- GaSb (F-43m), on the lattice of InSb: DFT (PBE) (remark: doubtful) Hill-averaged shear modulus G_H 18.74 GPa, isotropic Young's modulus in the Voigt–Reuss–Hill (VRH) scheme 38.91 GPa, elastic modulus C11 36.39 GPa, elastic modulus C12 2.87 GPa, elastic modulus C44 20.19 GPa, Poisson's ratio from the Hill-averaged bulk and shear moduli 0.038; vs expt.: unstrained GaSb (phase not stated): shear modulus 34.2 GPa (isotropic average); unstrained GaSb (sphalerite, F-43m): Young's modulus 76 GPa, Poisson's ratio 0.3
- Ag₃ClBr₂ (P-6m2): PET-OMat-S (machine-learned potential) heat of formation -0.5 eV/atom
- CuNiS2 (P-6m2): DFT (LDA) total magnetic moment per atom 0.0 μ_B/atom
- Ag₃Zn₃Sn₂ (Pmm2), +3.38% shear, axes [010] and [001]: DFT (PBE) computed electronic band gap 0.0 eV
- MgGeN2 (P3m1): PBE+D3(BJ) lowest zone-center optical phonon frequency (negative if imaginary) 154.9 cm-1
- ordered Sn₀.₂Si₀.₈C (R3m): PET-OMAD-S+D3(BJ) (machine-learned potential) lowest zone-center optical phonon frequency (negative if imaginary) 96.47 cm-1
- RbYS2 (R-3m), +2% biaxial strain in the (11-20) plane, other dimensions held: DFT (PBEsol) ΔE vs. the undeformed cell 7.287 meV per atom, average in-plane normal stress (+ tensile, − compressive) 2.074 GPa
- rock-salt rubidium fluoride (Fm-3m): hybrid DFT (HSE06) computed min. direct gap 7.408 eV; vs expt.: band gap 10.3 eV (rock salt, mostly low-temperature values)
- LaPd2As2 (I4/mmm): revTPSS (remark: doubtful: it includes the strain energy of another functional's geometry) heat of formation -0.9 eV/atom
- ZnHfSi₂O₇ (C2): MACE-MPA-0 (machine-learned potential) heat of formation -2.9 eV/atom
- YScAl2O6 (P21/c): DFT (r2SCAN) average of the 4 shortest interatomic distances from the Sc site 2.051 Å
- Co₃Pd₂BiAs (Fd-3m): DFT (PBE) largest atomic spin magnetic moment 0.920 μ_B
- FeCo₄ (C2/m), uniaxial strain ε = +3% along [100]: optB88-vdW total magnetic moment per atom 1.8 μ_B/atom; vs expt.: unstrained Fe0.2Co0.8 (alloy): saturation moment per atom 1.95 μB
- KScTi₂O₆ (Amm2): DFT (PBEsol) hole effective mass (harmonic mean over directions) 1.706 m0
- Al₂B₃N₃P₂ (Cm): DFT (PBEsol) (remark: doubtful: it includes the strain energy of another functional's geometry) heat of formation -0.8 eV/atom
- HfSn₃O₈ (P-42m), P = 6 GPa: DFT (PBEsol) volume per atom 11 A^3/atom